Calculated properties

formula & symmetry & theory & remark & net magnetic moment [μB/atom] \\
\hline
ZrWSi & Pnma & DFT-r2SCAN & - & 0.00 \\
CaPd$_3$ & Pm$\bar{3}$m, cubic & DFT-r2SCAN & - & 0.00 \\
Ba$_3$NiO$_4$ & R$\bar{3}$, rhombohedral & r²SCANh & the magnetic order is undecided & 0.00 \\
Ba12Ru3MoO28 & P1 & DFT-r2SCAN & the magnetic order is undecided & 0.05 \\
AgSbTe & Pnma & r²SCANh & - & 0.00 \\
antiperovskite manganese nickel nitride & Pm$\bar{3}$m, cubic & DFT-r2SCAN & - & 0.00 \\
Sr2Sc2Sn2O & I4/mmm & r²SCAN+rVV10 & - & 0.00 \\
potassium chromite (KCrO$_2$) & P6$_3$/mmc, hexagonal & DFT-r2SCAN & - & 0.00 \\